Relaxed structures from a DFT study of the aqueous cleavage of the Si-Si bond of SiH2(SiH3)-SiH3 (a cluster model of silicon) by HF; 6 further explicit waters

They can include metastable forms and fragments. Learned potentials proposed many of the starting structures.

The reactants' complex (1 F, 21 H, 6 O and 3 Si atoms, singlet), relaxed in B3LYP-D4 in a continuum of water:
31
pbc="F F F"
Si 3.159 -0.225 0.424
Si 1.692 1.599 0.611
Si 1.307 2.068 2.88
F -1.605 1.457 -2.619
O -3.058 0.269 -1.182
O 0.222 -1.908 -0.973
O 0.686 0.045 -2.796
O -2.433 -2.322 -1.51
O -0.594 -1.321 1.586
O -2.348 0.739 1.36
H 2.647 -1.386 1.196
H 3.359 -0.639 -0.989
H 4.481 0.158 0.989
H 2.307 2.79 -0.039
H 0.402 1.318 -0.068
H 0.304 3.153 3.049
H 2.572 2.491 3.538
H 0.804 0.853 3.574
H 0.724 -0.321 -3.693
H -2.815 0.475 -0.233
H -2.876 -0.706 -1.296
H -0.137 0.586 -2.777
H 0.45 -1.206 -1.639
H -2.271 0.915 -1.955
H 0.884 -2.607 -1.084
H -1.465 -2.296 -1.306
H -2.822 -2.89 -0.828
H -0.211 -1.504 0.695
H 0.166 -1.22 2.178
H -1.883 1.588 1.412
H -1.651 0.046 1.496

The products' complex (1 F, 21 H, 6 O and 3 Si atoms, singlet), relaxed in B3LYP-D4 in a continuum of water:
31
pbc="F F F"
Si 1.82 0.237 -1.732
Si 2.346 0.006 0.541
Si 2.188 -3.897 -0.552
F 4.001 -0.296 0.497
O -2.491 3.232 1.625
O -2.891 -0.03 -1.777
O -1.554 2.173 -0.76
O -0.713 1.632 2.983
O 0.05 0.47 0.663
O -1.577 -1.602 0.055
H 0.695 -0.659 -2.105
H 2.98 -0.088 -2.605
H 1.409 1.638 -2.021
H 2.343 1.23 1.37
H 1.893 -1.221 1.229
H 2.82 -2.774 -1.286
H 2.349 -5.147 -1.336
H 2.839 -4.052 0.771
H -1.075 -2.287 -0.414
H -2.296 4.179 1.697
H -2.198 2.975 0.719
H -2.493 0.825 -1.487
H -3.841 0.062 -1.609
H -0.864 1.619 -0.315
H -1.077 2.738 -1.387
H -1.204 1.057 3.589
H -1.391 2.239 2.593
H 0.744 -3.615 -0.366
H -0.202 0.816 1.561
H -2.096 -1.131 -0.645
H -0.515 -0.332 0.505

An intermediate (1 F, 21 H, 6 O and 3 Si atoms, singlet), relaxed in B3LYP-D4 in a continuum of water:
31
pbc="F F F"
Si -1.664 -1.031 -0.316
Si 0.137 -2.282 -1.147
Si -0.024 -1.161 -3.341
F 0.355 -3.189 0.485
O 0.9 0.371 2.564
O -1.189 3.282 0.294
O -1.261 1.734 2.503
O 2.142 0.603 0.338
O 0.418 -2.118 2.864
O 0.768 2.237 -1.383
H -1.402 0.422 -0.501
H -2.033 -1.231 1.115
H -2.879 -1.344 -1.124
H -0.101 -3.614 -1.773
H 1.543 -1.798 -0.98
H -1.295 -1.389 -4.111
H 1.051 -1.574 -4.309
H 0.094 0.343 -3.338
H 1.131 -2.551 3.359
H 0.013 0.895 2.529
H 0.698 -0.632 2.691
H -0.938 4.198 0.49
H -0.498 2.952 -0.327
H -2.038 1.161 2.412
H -1.254 2.305 1.687
H 2.119 -0.27 -0.093
H 1.381 0.48 1.66
H 0.428 1.658 -2.09
H 0.41 -2.552 1.968
H 1.667 1.204 -0.288
H 1.322 2.892 -1.838
